Compound; System; Method; Site-averaged aluminum 2p3/2 XPS binding energy calculated with a core hole [eV]; Site-to-site spread in Al 2p3/2 binding energy (max − min) [eV]
V-phase Sc₂AlSi₂; element: Al; r2SCAN, with a core hole; 72.94; 0.00